Calculated properties

the (100) Ni2PtCo surface [I-4m2] (3.6 Å film) was studied in EAM (force field), where its surface energy equals 2.44 J/m2.
Within HSE06 hybrid DFT, Zn4PdY [F-43m] is found to have a near-Fermi-level density of states (DOS, window half-width ≈ 0.4 eV) of 0.451 states/eV per atom.
A thin (100)-oriented layer of Mg3Si2 (about 8 Å thick, with Zn for the outermost Mg) was studied in PBEsol+D3(BJ), where its work function equals 3.88 eV.
A neutral bromine monovacancy in Zn2PBr [I-42d] (32-atom cell, from the pure elements) was studied in r2SCAN+rVV10, where its formation energy E_f equals 4.23 eV.
A free-standing 2D crystal of ordered WS1.5Te0.5 [P2/m] (3 layers) was studied in r2SCAN+D3(BJ), where its calculated energy band gap equals 0.89 eV.
Pt4Rh5Fe [P4/mmm] was studied in DFT (PBEsol) (remark: not the ground state), where its lowest ω_opt(Γ) (< 0 if imaginary) equals 48.89 cm⁻¹.
A neutral arsenic antisite on the manganese site in RhMnAs [P63mc] (36-atom cell, from the pure elements) was studied in r2SCAN meta-GGA, where its formation energy E_f equals 1.78 eV.
A neutral V-on-W antisite in VW [Fd-3m] (32-atom cell) was studied in DFT (PBEsol), where its near-Fermi-level density of states (DOS, window half-width ≈ 0.4 eV) equals 1.009 states/eV per atom.
A neutral rhodium antisite on the platinum site in PtRhMo [I4mm] (27-atom cell) was studied in OFR2, where its near-Fermi-level density of states (DOS, window half-width ≈ 0.4 eV) equals 0.782 states/eV per atom.
Within DFT (PBEsol), gallium-site lithium (4-fold site) in SnGa3Ni4Sr2 [C222] (1 in 9) is found to have a lattice constant a of 6.031 Å, a lattice parameter b of 6.065 Å, a unit cell dimension c of 9.852 Å, a mean dopant–neighbour distance over the 4 closest atoms of 2.693 Å and a volumetric strain based on volume per atom of 0.456 %.
Nitrogen-site boron in Zr5Ge3N [P63/mcm] (1 in 4) was studied in optB88-vdW, where its near-Fermi-level density of states (DOS, window half-width ≈ 0.4 eV) equals 0.497 states/eV per atom.
Within r2SCAN meta-GGA, a neutral yttrium monovacancy (next to 4 Al and 3 Au) in AlAu3Y4 [Pmm2] (32-atom cell) is found to have an average nearest-neighbor outward relaxation at the defect site of -0.232 Å and a largest displacement of a host atom of 0.444 Å.
Within HSE06 hybrid DFT, the (10-10) CrTaGe surface [P-62m] (11.6 Å film) (remark: doubtful: it includes the strain energy of another functional's geometry) is found to have a surface energy of 1.68 J/m2.
Within r2SCAN meta-GGA, Cu substituting for Pt in La2PtAuZn4 [Amm2] (1 in 4) is found to have a ΔE_sub of 1.80 eV.
ZnRhLi [Pm] was studied in r2SCAN meta-GGA, where its mean atomic volume equals 13.0 Å³ per atom.
Within DFT (PBEsol), the (11-20) surface of MgZrO3 [R-3] (5.3 Å film) is found to have an E_vac − E_VBM of 6.85 eV.
Nitrogen-site chlorine in AlN (1 in 36) was studied in HSE06 hybrid DFT, where its calculated largest spacing between adjacent energy levels near the Fermi level equals 5.087 eV. In experiments on undoped AlN (adamantine, P63mc), the band gap is 6.2 eV (300 K).
Within BEEF-vdW, Mo8Nb [I4/mmm] is found to have a mean atomic volume of 16.1 Å³ per atom.
A neutral copper monovacancy in ZnCu4Zr [F-43m] (24-atom cell) was studied in r2SCAN-L, where its near-Fermi-level density of states (DOS, window half-width ≈ 0.4 eV) equals 0.413 states/eV per atom.
A thin (101)-oriented layer of CrW2 (about 12 Å thick ({310} on the underlying cubic axes)) was studied in rMS-RPBEl, where its calculated energy band gap equals 0.00 eV.
Within r2SCAN+D3(BJ)-ATM, VTi3C2N2 [Cm] is found to have a near-Fermi-level density of states (DOS, window half-width ≈ 0.2 eV) of 0.416 states/eV per atom.
The (11-20) surface of PdNi3GeSi [P3m1] (4.0 Å film) was studied in HSE06 hybrid DFT, where its calculated energy band gap equals 0.00 eV.
Substitutional nickel in α-Ti (1 in 36) was studied in r2SCAN meta-GGA, where its lattice constant a equals 2.923 Å, its unit cell dimension c equals 4.615 Å, its mean dopant–neighbour distance over the 12 closest atoms equals 2.841 Å and its volumetric strain based on volume per atom equals -1.396 %.
Within r2SCAN meta-GGA, the (010) Bi2FeF8 surface [C2/m] (3.7 Å film) is found to have an electron affinity of 3.24 eV.